Computed values

Crystal  Case  Theory  Remark  ⟨Z*⟩ of Mg [e]  ⟨Z*⟩ of Hf [e]  ⟨Z*⟩ of Zr [e]  ⟨Z*⟩ of O [e]
P42/nmc-phase Hf$_{0.5}$Zr$_{0.5}$O$_2$ whose cation sites are 6.25% Mg and whose O sites are 3.12% vacant, the vacancies compensating the dopant  clamped to the polar phase's (111) plane at -2% biaxial strain, in its own lowest orientation, one quasi-random Hf15Zr15Mg2O62 cell  r²SCAN+rVV10  the tetragonal cell is distorted, and is tetragonal only on average  2.27  5.16  5.25  -2.59